| crystal | space group | functional | formation enthalpy [eV/atom] |
|---|---|---|---|
| Hf₃Zr₃PdSb₂ | P6̄2m | DFT-PBEsol | -0.64 |
| YTiH₆ | Fm3̄m | DFT-PBEsol | 0.00 |